Calculated properties

## clean Ge(001)-(2×1), reaction SiH2Cl2(g) → SiHCl2* + H* (dissociative adsorption) at neighbouring atoms of two dimers in one row (bare Ge and bare Ge), surface cell area 2.56 nm²
transition-state theory on rev-vdW-DF2//r2SCAN+rVV10 results
remark: r2SCAN+rVV10 missed its lab check on barriers
log10 of the number of barrier crossings per second per free site from the gas at 1 Torr, 300 °C: 0.3
log10 of the number of barrier crossings per second per free site from the gas at 1 Torr, 400 °C: 0.4
log10 of the number of barrier crossings per second per free site from the gas at 1 Torr, 500 °C: 0.5
log10 of the surface reaction rate constant in s⁻¹, starting from the adsorbed state, at 300 °C: 8.2
log10 of the surface reaction rate constant in s⁻¹, starting from the adsorbed state, at 400 °C: 8.7
log10 of the surface reaction rate constant in s⁻¹, starting from the adsorbed state, at 500 °C: 9.2

## amorphous SiO₂ carrying 2.1 O-bound trimethylsilyl groups and 2.1 OH on each square nanometer, etch step (*O)3Si(OH) + HF(g) → (*O)2SiF(OH) + *OH (HF breaking the Si-O back bond), at the Si atom initially coordinated to four O atoms at 1.60, 1.61, 1.62 and 1.65 Å, breaking the 1.60 Å bond, 1.45 nm² supercell
transition-state theory on HSE06-D3(BJ)//r2SCAN+rVV10 with a ωB97M-V cluster correction results
remark: r2SCAN+rVV10 missed its lab check on barriers; one patch of a glass that a learned potential made; one site of one small amorphous model
decadic logarithm of the barrier-crossing frequency per vacant site in s⁻¹ from the gas at 1 Torr and 25 °C: -16.3
decadic logarithm of the barrier-crossing frequency per vacant site in s⁻¹ from the gas at 1 Torr and 250 °C: -8.5
decadic logarithm of the barrier-crossing frequency per vacant site in s⁻¹ from the gas at 1 Torr and 600 °C: -4.3
log10 k (k in s⁻¹, reaction from the adsorbed state, 25 °C): -12.2
log10 k (k in s⁻¹, reaction from the adsorbed state, 250 °C): -1.7
log10 k (k in s⁻¹, reaction from the adsorbed state, 600 °C): 3.8

## Si(111) covered by 1 ML H (one per top Si atom), etch step (*Si)SiH2Cl + H2O(g) → *SiH + SiH2Cl(OH)(g) (H2O breaking the last Si-Si back bond), surface unit cell of 1.15 nm²
transition-state theory on RPBE//r2SCAN+rVV10 results
remark: r2SCAN+rVV10 missed its lab check on barriers
common logarithm of the reaction frequency per free site in s⁻¹ at 25 °C, gas supplied at 1 Torr: -20.7
common logarithm of the reaction frequency per free site in s⁻¹ at 250 °C, gas supplied at 1 Torr: -10.8
common logarithm of the reaction frequency per free site in s⁻¹ at 600 °C, gas supplied at 1 Torr: -5.5

## Si₀.₅Ge₀.₅(100)(2×1) with one H per dimer atom, etch step (*Si)2(*SiH)GeH + HCl(g) → (*Si)(*SiH)GeHCl + *SiH (HCl breaking the Ge-Si back bond), bonded neighbors of one Ge in the initial state: H (1.54 Å), Si (2.40 Å), Si (2.41 Å), Si (2.44 Å), lateral cell area 1.22 nm²
transition-state theory on HSE06-D3(BJ)//r2SCAN+rVV10 results
remark: r2SCAN+rVV10 missed its lab check on barriers; a lower path may exist; one random arrangement of the alloy; other bonds change too
common logarithm of the reaction frequency per free site in s⁻¹ at 25 °C, gas supplied at 1 Torr: -26.2
common logarithm of the reaction frequency per free site in s⁻¹ at 250 °C, gas supplied at 1 Torr: -13.7
common logarithm of the reaction frequency per free site in s⁻¹ at 600 °C, gas supplied at 1 Torr: -7.0
log10 of the surface reaction rate constant in s⁻¹ at 25 °C, from the adsorbed state: -20.7
log10 of the surface reaction rate constant in s⁻¹ at 250 °C, from the adsorbed state: -6.8